sapphire (Al$_{2}$O$_{3}$), defect pair of carbon at the oxygen position and nitrogen at the oxygen position (C$_{O}$–N$_{O}$), charge +1, C1 symmetry, local vibrational mode: the only one, mainly a stretch of N-C
functional: r2SCAN meta-GGA
remark: its lab check passed, but had no case like this; the ground state's spin is unsure
harmonic vibrational frequency: 1220 1/cm
harmonic vibrational wavenumber after ¹²C → ¹³C isotopic substitution of the defect's C: 1193 1/cm
harmonic wavenumber after ¹⁴N → ¹⁵N isotopic substitution at the defect N atom: 1203 1/cm